Calculated properties

Calculations on Tl5S2I in I4/mcm with DFT-r2SCAN yield a density of 7.86 g/cc, a decomposition energy ΔE_d (compound minus competing phases) of 26 meV per atom and an atomisation energy per atom of 2.69 eV per atom.
With r2SCAN+rVV10, we obtain for Hf3Cl10 in C2/m a density of 3.77 g/cc, a decomposition energy ΔE_d (compound minus competing phases) of 71 meV per atom and an atomisation energy per atom of 4.58 eV per atom.
With DFT-r2SCAN, we obtain for CsOH in R3m a density of 3.91 g/cc, a decomposition energy ΔE_d (compound minus competing phases) of 48 meV per atom and an atomisation energy per atom of 3.31 eV per atom.
Calculations on lithium titanium tantalum sulfide (LiTi2TaS6) in P-3m1 with r2SCAN+rVV10 yield a density of 4.42 g/cc, a decomposition energy ΔE_d (compound minus competing phases) of 37 meV per atom, an atomisation energy per atom of 5.30 eV per atom and a N(E_F) of 0.49 per eV per atom.
Calculations on lanthanum iridium germanide (LaIr2Ge2) in I4/mmm with DFT-r2SCAN yield a density of 11.80 g/cc, a decomposition energy ΔE_d (compound minus competing phases) of 11 meV per atom and a N(E_F) of 0.32 per eV per atom.
With DFT-r2SCAN, we obtain for strontium silicide (Sr5Si3) in I4/mcm a density of 3.36 g/cc, a decomposition energy ΔE_d (compound minus competing phases) of 2 meV per atom, an atomisation energy per atom of 3.35 eV per atom and a N(E_F) of 0.30 per eV per atom.
With r2SCAN+rVV10, we obtain for Ba(SH)(SeH) in P-1 a density of 3.49 g/cc, a decomposition energy ΔE_d (compound minus competing phases) of 18 meV per atom and an atomisation energy per atom of 3.58 eV per atom.
With DFT-r2SCAN, we obtain for Sr3BiCuSnTe6 in P63 a density of 5.61 g/cc and an atomisation energy per atom of 3.35 eV per atom.
Calculations on V12P7 in P-6 with DFT-r2SCAN yield a density of 5.75 g/cc, a decomposition energy ΔE_d (compound minus competing phases) of -16 meV per atom, an atomisation energy per atom of 5.11 eV per atom and a N(E_F) of 0.49 per eV per atom. Experiment gives V12P7 (anti-Th7S12 type, P63/m) a density of 5.6 g/cm³ (X-ray diffraction).
Calculations on SrBi2O(BO3)2 in P6_3 with DFT-r2SCAN yield a density of 6.49 g/cc, a decomposition energy ΔE_d (compound minus competing phases) of 12 meV per atom and an atomisation energy per atom of 5.45 eV per atom.
With DFT-r2SCAN, we obtain for the Sc-Zr-Zn compound ScZrZn in I4mm a density of 5.49 g/cc, a decomposition energy ΔE_d (compound minus competing phases) of 49 meV per atom, an atomisation energy per atom of 3.95 eV per atom and a N(E_F) of 1.13 per eV per atom.
Calculations on PtSeS in R3m with r2SCAN+rVV10 yield a density of 8.01 g/cc and an atomisation energy per atom of 4.39 eV per atom.